Calculations on Y$_2$ZnAl (space group #225) with PBEsol yield a volume per atom of 22.4 A^3/atom.
With LAK, we obtain for CaCuTeF (space group #129) (+1.5% biaxial strain in the (001) plane) a volume per atom of 19.8 A^3/atom.
With vdW-DF-cx, we obtain for WC-type NbN an average DOS within approximately ±0.2 eV of the Fermi level of 0.122 states/eV per atom.
Calculations on ordered In$_{0.75}$Al$_{0.25}$P$_{0.5}$Sb$_{0.5}$ (space group #8) with OFR2 yield a volume per atom of 28.2 A^3/atom.
With PBEsol, we obtain for Ca2Mg3InZn6 (space group I4mm) a volume per atom of 19.5 A^3/atom.
Calculations on Ag2Sn3 (space group P-3m1) (on the lattice of Ag2In3) with PBEsol yield a frequency of the lowest Γ-point optical mode (negative values denote imaginary frequencies) of 44.64 cm-1.
With PBEsol, we obtain for In$_4$NAs$_2$Sb (space group #82) a ΔH$_f$ of -0.01 eV/atom.
With PBEsol, we obtain for Ti4P5 (space group I4/m) a volume per atom of 16.0 A^3/atom.
With RS-DDH, we obtain for ZrSnSSe$_3$ (space group #156) (at 1 GPa) a calculated band-gap energy of 1.16 eV.
Calculations on Cs2Al2Sb2S (space group C2/m) with HSE06 yield a calculated smallest valence-to-conduction band gap at the same k-point of 1.566 eV.
Calculations on Ni$_2$In (space group #227) with PBEsol (remark: doubtful) yield an electrical resistivity at 300 K of 32.7 uOhm cm.
With r2SCAN, we obtain for LaAg$_4$Si$_2$ (space group #139) a ΔH$_f$ of 0.03 eV/atom.
With HSE06, we obtain for ScNi4Zn (space group F-43m) an average DOS within approximately ±0.2 eV of the Fermi level of 0.391 states/eV per atom.
With r2SCAN, we obtain for chalcopyrite ZnGeAs$_2$ (space group #122) (at 2 GPa) a frequency of the lowest Γ-point optical mode (negative values denote imaginary frequencies) of 72.31 cm-1.
With SevenNet-l3i5 (machine-learned potential), we obtain for Lu$_2$PtO$_2$ (space group #139) (remark: without LO-TO splitting) a highest optical phonon frequency at Γ of 561 cm-1.
With BEEF-vdW, we obtain for Ir$_2$Al$_3$ (space group #139) an average DOS within approximately ±0.2 eV of the Fermi level of 0.565 states/eV per atom, a polarization-averaged intraband plasma energy of 4.514 eV, an in-plane Drude plasma frequency of 5.327 eV, an intraband plasma frequency ω$_p$ (E ∥ c) of 2.093 eV, an orientation-averaged ρλ product of 11.38 10⁻¹⁶ Ω m² and a ρλ figure of merit for basal-plane transport of 8.217 10⁻¹⁶ Ω m².
With PBEsol, we obtain for T′-La$_2$CuO$_4$ (space group #139) (-1.5% biaxial strain in the (100) plane) a frequency of the lowest Γ-point optical mode (negative values denote imaginary frequencies) of 125.1 cm-1.
Calculations on Sc$_2$S$_3$ (space group #70) with r2SCAN yield an average high-frequency dielectric constant of 7.084 and a mean long-wavelength refractive index of 2.662.
With PBEsol, we obtain for Sr$_4$NiPtCu$_2$P$_4$ (space group #44) (+1% biaxial strain in the (001) plane) a frequency of the lowest Γ-point optical mode (negative values denote imaginary frequencies) of 75.58 cm-1.
With HSE06, we obtain for barytocalcite Ba$_{0.5}$Ca$_{0.5}$CO$_3$ a ΔH$_f$ of -2.37 eV/atom.
With PBEsol+DMFT, we obtain for Rb$_2$MoI$_4$Br$_2$ (space group #139) a largest persistent d-electron local moment in the paramagnet of 1.986 Bohr magnetons, a largest instantaneous d-electron local moment of 2.431 Bohr magnetons and a mass enhancement m*/m of 3.016.
With r2SCAN+SOC, we obtain for Y2Pt3Zn (space group R-3m) an average DOS within approximately ±0.2 eV of the Fermi level of 0.458 states/eV per atom.
With PBEsol, we obtain for Ag$_2$InScSe$_3$S (space group #1) a frequency of the lowest Γ-point optical mode (negative values denote imaginary frequencies) of 21.41 cm-1.
With r2SCAN, we obtain for trirutile MgBi$_2$O$_6$ (+1% biaxial strain in the (001) plane, other dimensions held) a frequency of the lowest Γ-point optical mode (negative values denote imaginary frequencies) of 68.23 cm-1.